Calculations on AcCuIrO₅ (space group No. 2) with DFT (r2SCAN) yield a magnetic moment per atom of 0.00 μ_B/atom.
Calculations on Gd₃Si₆N₁₁ (space group No. 100) with DFT (r2SCAN) yield a magnetic moment per atom of 0.35 μ_B/atom.
Calculations on Cs₂MnTe₃ (space group No. 63) with r²SCAN+rVV10 yield a magnetic moment per atom of 0.00 μ_B/atom.
Calculations on C₁₄H₁₂CoN₄ (space group No. 15) with r²SCAN+rVV10 yield a magnetic moment per atom of 0.00 μ_B/atom.
Calculations on PaTi₆Sn₄ (space group No. 166) with DFT (r2SCAN) yield a magnetic moment per atom of 0.40 μ_B/atom.
Calculations on CrMn2Rh9 (space group P4/mmm) with DFT (r2SCAN) yield a magnetic moment per atom of 0.12 μ_B/atom.
Calculations on LaSc₂Ga (space group No. 123) with DFT (r2SCAN) yield a magnetic moment per atom of 0.00 μ_B/atom.
Calculations on CoFe(PO4)2 (space group P21/m) with r²SCAN+U yield a magnetic moment per atom of 0.00 μ_B/atom.
Calculations on MnPd₂ (space group No. 62) with DFT (r2SCAN) yield a magnetic moment per atom of 0.00 μ_B/atom.
Calculations on MnP2S6 (space group C2/c) with DFT (r2SCAN) yield a magnetic moment per atom of 0.00 μ_B/atom.
With r²SCAN+U, we obtain for Na₂CoV₂O₄F₆·2H₂O (space group No. 14) a magnetic moment per atom of 0.14 μ_B/atom.
Calculations on TiPtP (space group No. 189) with DFT (r2SCAN) yield a magnetic moment per atom of 0.06 μ_B/atom.
Calculations on Cr₃Al₂B₂ (space group No. 65) with DFT (r2SCAN) yield a magnetic moment per atom of 0.00 μ_B/atom.
With DFT (r2SCAN), we obtain for Hf3Fe7Co2 (space group R-3m) a magnetic moment per atom of 1.43 μ_B/atom.
With r²SCAN+rVV10, we obtain for Sr₂Ca₄Bi₃O₂ (space group No. 139) a magnetic moment per atom of 0.00 μ_B/atom.
Calculations on WMo₃Fe₈ (space group No. 156) with DFT (r2SCAN) yield a magnetic moment per atom of 1.77 μ_B/atom.